At the rev-vdW-DF2 level, GeBi2Sb2Te7 (P3m1) (-0.8% biaxial strain in the (0001) plane) shows a calculated lowest direct band-gap energy E$_{dir}$ of 0.281 eV. At the PBE level, NiFe$_{2}$ (I4/mmm) (initial space group I4/mmm) shows a magnetization M of 1.9 μB per atom.